DFT results

InAl5N6 in Cm, neutral aluminum vacancy (VAl) (site 4 of 5), 36-atom cell | DFT-r2SCAN (remark: doubtful) | largest local spin magnetic moment μ_spin 0.490 Bohr magnetons